Simulation summary

compound, symmetry, case, functional, remark, result
intermediate of the gas-phase ligand exchange Ru(MeCp)2 + Al(CH3)3 → Ru(MeCp)(CH3) + Al(MeCp)(CH3)2, -, "singlet, with both the old and the new bonds", ωB97X-D3(BJ), -, r_Al–C (bond formed during the reaction) 2.23 Å; Al–C Mayer BO (bond made in the reaction) 0.64
tetragonal SrTiO3, I4/mcm, "La on Sr's site next to a vacancy of Ti, charge -3, atom: Ti with 6 O at 1.78 to 2.05 Å, 3.9 Å from the defect", r2SCAN, -, ground-state q_Bader(Ti) 2.24 e; change in Ti Bader charge relative to the perfect crystal -0.05 e
perovskite-phase BaZrO3 with 2 indium substituted for zirconium and 1 oxygen vacancy for every 8 formula units, -, "lowest arrangement found, stress-free, space group Pmm2, pseudocubic axes a ≤ b ≤ c, single domain at 0 K and fixed strain", PBEsol, "not checked against measurements; the cell is polar, so this may be a frozen ferroelectric's response", effective dielectric constant along the b axis over a ±1 MV/cm field range 46.8; P(1 MV/cm) − P(0) along b 4.06 μC/cm²; energy storage density at 1 MV/cm along b 2.01 J/cm³
zircon (ZrSiO4), -, "Si vacancy, net spin 0 μB at charge -2 and 1 μB at charge -3, in a metastable form at charge -2", HISS + one-dimensional multiphonon theory with HSE06 coupling, "one charge is never the lowest (negative U); a lower electronic state was found; one vibration describes it poorly; the carrier moves to other atoms on the way, and a lower barrier may exist; the repulsion is overstated; such values missed their lab check badly, and real capture can be far faster", "direct nonradiative multiphonon electron capture cross section at T = 300 K, initial charge state -2 3.8e-23 cm²"
Y at the Σ17 (530)[001] STGB in bcc Mo, -, one solute atom per 0.87 nm², r2SCAN, this method missed its lab check, "E_seg at the most favorable segregation site, relative to a substitutional site in bulk Mo (negative if bound) -1.41 eV"
bixbyite Y2O3, -, "Cu atom occupying an Y lattice site, charge -1, spin 1/2, on the Y site with 6 O at a mean 2.28 Å, about C1 symmetry, nucleus: Y with 6 O at 2.24 to 2.32 Å, 3.29 Å from the atom with the most spin", HSE06, hardly checked against measurements for such a metal; the isotropic part lacks core polarization, isotropic HFCC of ⁸⁹Y 1.18 MHz; ⁸⁹Y uniaxial hyperfine constant (A∥ − a_iso)/2 -0.13 MHz
alpha-quartz SiO2, P3221, "Zr on Si's site next to interstitial Na, charge 0, spin 1/2, about C1 symmetry, nucleus: Na with 6 O at 2.14 to 2.47 Å, part of the defect, 3.16 Å from the atom with the most spin", PBEsol on HSE06 geometries, this charge is never the stable one; the isotropic part lacks core polarization, ²³Na Fermi contact term 20.1 MHz; anisotropic ²³Na hyperfine constant b (A∥ = a + 2b) 0.49 MHz
w-AlN, -, "complex formed by a Mg atom occupying an Al lattice site and an Y atom occupying an Al lattice site, charge +1, spin 1, about C1 symmetry, nucleus: N with 3 Al at 1.90 to 1.94 Å and 1 Mg at 2.11 Å, 3.09 Å from the atom with the most spin", r2SCAN on HSE06 geometries, in a test radical the isotropic part was over 25% off the all-electron value, isotropic ¹⁴N hfcc 16.7 MHz; axial part b of the ¹⁴N hyperfine interaction (A∥ = a_iso + 2b) 14.4 MHz